DFT results

| Crystal | Space group | Case | Method | Remark | Result |
|---|---|---|---|---|---|
| Hf1 O4 Zr1 | Pc | W-Si pair (W_Hf–Si_Hf), polar orthorhombic phase, Hf and Zr in alternate (001) planes, charge -1, spin 3/2, about C1 symmetry, nucleus: W with 6 O at 2.06 to 2.18 Å, part of the defect and with the most spin | PBEsol on HSE06 geometries | transition-metal guests' couplings missed their lab check; the orbital term is left out, and may be large; the isotropic part lacks core polarization | axial part b of the tungsten-183 hyperfine interaction (A∥ = a_iso + 2b) 2.87 MHz |
| the gas-phase dissociative ionization e⁻ + MgCp(SiMe3) → Mg(SiMe3) + Cp⁺ + 2 e⁻ | - | - | B2GP-PLYP-D3(BJ)//ωB97X-D3(BJ) | not checked against measurements | 0 K thermochemical threshold energy 11.83 eV |
| amorphous mixed oxide of indium, gallium and zinc in the atomic proportions 1:4:1 | - | O atom (bonded to 1 In and 3 Ga; to 1 In and 2 Ga without the defect; 2.41 Å from the defect) at interstitial H (charge -1; as H on metal; nearest metals Ga at 1.6 Å, Ga at 1.6 Å, Ga at 2.5 Å, Ga at 3.1 Å and Ga at 3.3 Å) | HSE06 on r2SCAN geometries | such values missed their lab check; a learned potential made the glass; usually not the lowest form at this charge; includes a lasting rearrangement of the glass | NQCC C_Q for ¹⁷O 3.19 MHz |
| amorphous mixed oxide of indium, gallium and zinc in the atomic proportions 3:1:2 | - | O atom (bonded to 1 In and 2 Ga; 2.75 Å from the defect) at an O vacancy holding two H (charge 0; as two H on metals; the missing O was bonded to 4 In; nearest metals In at 2.1 Å, In at 2.2 Å, In at 2.5 Å, In at 2.5 Å and Ga at 3.6 Å) | HSE06 on r2SCAN geometries | such values missed their lab check; a learned potential made the glass | NQCC C_Q for ¹⁷O 5.96 MHz |
| the reaction IrF6* + Al* → IrF5* + AlF* on Al/Ir-terminated IrAl(110) precovered with 3.9 Al per nm² | - | 1.02 nm² cell | r2SCAN+rVV10//rev-vdW-DF2 | the same calculation in rev-vdW-DF2 missed its lab check on clean surfaces' barriers; an adsorbed state may be short-lived; it may split as it lands; the saddle is mainly another motion than the bond's breaking; further bonds break past the saddle | activation energy relative to the separately adsorbed reactants 0.43 eV |
| magnesium on the aluminum site near the interface of a-Al₂O₃ on a-InGaZnO₄ | - | interface 2, depth 0.5 Å into a-Al₂O₃, 4 oxygen neighbors | HSE06 | one site in one model; shallow levels aren't counted | most stable defect charge state with the Fermi energy at the amorphous InGaZnO₄ valence-band edge 1 e; equilibrium defect charge in the n-type limit, EF = EC of amorphous InGaZnO₄ -1 e |
| pristine (010) facet of Pnma NiSi (smallest lattice constant b) | - | C atom (bonded to 3 H and N) of intact adsorbed MeNH2, at a coverage of 0.89/nm² | r2SCAN on r2SCAN+rVV10 geometries | the thin slab distorts; the surface is metastable, as it has a lower form | Bader charge on C in the ground state 0.23 e; C Bader charge (core-hole state, incl. hole charge) -0.83 e; increase in the adsorbate's Bader electron population with the core hole (an overestimate of the charge transfer) 0.41 |
| amorphous WO3 | - | one He atom, at one cell's bottleneck, centred 4.13 Å from the nearest atom of the undisturbed glass, closest contact He to O 4.14 Å | PBE0-D3(BJ) on r2SCAN+rVV10 geometries | not checked against measurements; a learned potential made the glass; its cells are open ones, with large voids; the barrier is only a lower bound for its path; a lower path may be missing; the top is approximate, as no saddle converged | Ea for permeation (highest transition state on the easiest route through the glass vs. the free gas) -0.01 eV; migration energy Em (deepest site to the peak of the lowest-barrier path across the glass) 0.03 eV |
| subsurface interstitial P under the Ir(100) surface | - | 1.7 P atoms/nm², most stable site up to 2.15 Å deep | BEEF-vdW on rescaled rev-vdW-DF2 geometries | the same calculation in rev-vdW-DF2 missed its lab check on pure metals; the real surface reconstructs, unlike this one; a host atom moved far off its site | P absorption energy E_abs referenced to gas-phase PH₃ − 3/2 H₂ (negative values are exothermic) -0.04 eV |
| the reaction Al(N(CH3)2)3* + ZrCl4* → Al(N(CH3)2)3Cl* + ZrCl3* on Al-terminated D023-ZrAl3(110) | - | - | rev-vdW-DF2 | this method puts whole depositions too far uphill | ΔE_rxn (species adsorbed separately) 0.87 eV |
| amorphous gallium-zinc oxide (1:1 Ga:Zn) | - | Ga atom (bonded to 4 O at 1.81 to 1.87 Å), non-defective cell, melt-quench realization 7 | r2SCAN | such values missed their lab check; a learned potential made the glass | ⁷¹Ga quadrupolar coupling constant C_Q 16.9 MHz; ηQ 0.40 |
| protonolysis reaction Al(CH₃)(NH₂)Cl(g) + NH₃(g) → Al(NH₂)₂Cl(g) + CH₄(g) | - | - | ωB97X-D3(BJ) | - | internuclear separation of the reacting Al–C bond in the first reactant 1.93 Å; Mayer bond index for the Al-C bond that reacts in the first reactant 1.12; Al Hirshfeld charge (first reactant) 0.57 e; second reactant's reacting H–N bond length 1.01 Å; MBO(H–N) for the reacting bond in the second reactant 1.00 |
| rhombohedral LaAlO3 | R-3c | Ca on La's site, charge -1 | r2SCAN | - | mean Bader charge on 3 O atoms at 2.5 Å from the defect centre -1.58 e; mean Bader charge on 6 O atoms at 2.7 Å from the defect centre -1.57 e; mean Bader charge on 3 O atoms at 2.9 Å from the defect centre -1.56 e; mean Bader charge on 4 Al atoms at 3.3 Å from the defect centre 2.52 e |
| amorphous mixed oxide of indium, gallium and zinc in the atomic proportions 3:1:1 | - | Zn atom (neighbours O at 1.94, 2.01 and 2.05 Å; H at 1.64 Å; nearest metal In at 3.10 Å; 1.64 Å from the defect) at an O vacancy with one H 4.0 Å away (charge -1; as H on metal; the missing O was bonded to 2 In and 2 Zn; the metals nearest to the vacant site are Ga at 1.6 Å, In at 1.6 Å, Zn at 2.1 Å, Ga at 3.2 Å and Zn at 3.4 Å) | LAK ΔSCF on r2SCAN geometries | not checked against measurements; a learned potential made the glass; it may ionize in a larger cell; metals trap two of the electrons, and in HSE06 such forms are almost never as stable as charge +1; without the cell's charged background, about 0.2 eV higher per unit of positive charge | Zn 2p binding energy relative to the average for zinc in the defect-free film -0.22 eV |
| I loss from SiICH₃* to give SiCH₃* and I* on Si-terminated C49-TiSi₂(021) (a axis shortest, b axis longest) | - | - | r2SCAN+rVV10//rev-vdW-DF2 | the same calculation in rev-vdW-DF2 missed its lab check; only an estimate, as no saddle converged | Ea from the adsorbed reactant 0.24 eV |
| Sb-for-W substitution in amorphous W₆₄B₂₀N₁₆ | - | site average | r2SCAN | not checked against measurements; a learned potential made the glass; other atoms move most in some hops; some hops don't start from their lowest state; some hops differ from the host atom's; only 2 sites gave a value; sites were chosen for an easy hop of the host's atom | Q − Q_self for the vacancy hop, with W as the self-diffusing atom (barrier difference less binding) -1.64 eV |
| TiN(111) slab capped by a complete layer of NH in place of the next N plane | - | N atom (bonded to 2 H, and to Ti of the surface) of intact adsorbed NH2, at a coverage of 1.08/nm² | RPBE ΔSCF on r2SCAN+rVV10 geometries | its lab check passed, but had no case like this; an idealized termination; at best metastable, as a reacted form is lower; a bond of the surface opens; the hole is probably overscreened in this small cell | N 1s core-level binding energy (CLBE, Fermi-level reference, aligned to one measured peak) 398.63 eV; N 1s binding energy shift relative to the substrate peak 1.41 eV |
| am-SiO₂ with a surface OH concentration of 4.1 per nm² | - | surface O atom (bonded to Si, and to Si of the adsorbate; 0.4 Å below the adsorbate-free surface's top heavy atom) beside the adsorbed product of the step O-H* + SiHMe(OEt)2 → O-SiHMe(OEt)* + EtOH, at a coverage of 0.69/nm² | r2SCAN on r2SCAN+rVV10 geometries | one small patch, and a learned potential made the glass; the surface is metastable, as it has a lower form; the product may have lower forms | Bader charge on O in the ground state -1.63 e; O Bader charge (core-hole state, incl. hole charge) -0.90 e |
| additional S atom in a-Ta₃₆Si₁₄N₅₀ | - | model-averaged, half filling of the ground-state site, ideal triplet S₂ gas | r2SCAN | not checked against measurements; a most stable site has a host atom moved to another place, and a lower one may have been missed; a cell of the glass isn't fully settled; a learned potential made the glass | log₁₀(p/bar) of the gas at 25 °C -50.3; log₁₀(p/bar) of the gas at 100 °C -38.2; log₁₀(p/bar) of the gas at 400 °C -16.7 |
| amorphous Al₂O₃ on an amorphous SiO₂ substrate | - | O atom (bonded to 2 Al at 1.71 to 1.76 Å with an angle of 128°; 3.6 Å from the defect's centre; 3.6 Å into the amorphous Al2O3 from the other interface) at an O vacancy (charge -2; 4.4 Å into the amorphous Al2O3 from the interface) in a stack | HSE06 ΔSCF | atoms' shifts narrowly missed their lab check; one small model of the interface; includes a wider rearrangement of the stack | oxygen 1s binding energy minus its average over the interior of the amorphous Al₂O₃ lacking the defect -2.40 eV |
| amorphous mixed oxide of indium, gallium and zinc in the atomic proportions 1:3:6 | - | O atom (bonded to 2 In and 2 Zn; 2.85 Å from the defect) at an O vacancy (charge +2; the missing O was bonded to 1 In and 3 Zn; nearest metals Zn at 2.2 Å, Zn at 2.2 Å, Zn at 2.3 Å, In at 2.4 Å and Zn at 3.0 Å) | HSE06 on r2SCAN geometries | such values missed their lab check; a learned potential made the glass; includes a lasting rearrangement of the glass | NQCC C_Q for ¹⁷O -2.40 MHz |
| gas-phase ion-pair formation e⁻ + SiI(NMe2) → SiI⁻ + NMe2⁺ (rearranged) + e⁻ | - | - | B2GP-PLYP-D3(BJ)//ωB97X-D3(BJ) | not checked against measurements | 0 K thermochemical threshold energy 8.22 eV |
| a shorted capacitor of wurtzite Al0.67Sc0.33N (0001) between Ti-ended TiN(111) electrodes | - | 8 cation planes thick, ordered alloy with zigzag chains of the rarer cation, rock-salt TiN strained to fit the film, abrupt single-domain model, with Mo in place of the metal of the electrode's first plane at its top interface, polarized away from the top interface | TASK on r2SCAN+rVV10 geometries | not checked against measurements; the electrode is strained by up to 5.6%; an electrode reconstructed | shift in the top-interface electron SBH from the unmodified interface's 0.20 eV |
| Al1 Rh1 | Pm3̄m | Na diffusion via vacancies, substitutional on the Al site, paired with V_Al | RPBE on r2SCAN geometries | not checked against measurements; an upper bound; activation energies built on it missed their lab check | activation energy for migration in three dimensions 1.88 eV; highest transition-state energy among the impurity hops, referenced to the ground-state impurity–vacancy complex 1.46 eV |